crystal & symmetry & system & theory & remark & formation enthalpy [eV] \\
\hline
Cu$_{2}$SiSe$_{3}$ & Imm2 & neutral Ar interstitial, 30-atom simulation cell, with respect to the elemental phases & r2SCAN+SOC & doubtful: it includes the strain energy of another functional's geometry & 4.0 \\